{"formula": "wolframite-type MoMgO₄", "xc": "r2SCAN", "remark": "without LO-TO splitting", "highest optical phonon frequency at Γ [cm-1]": 903}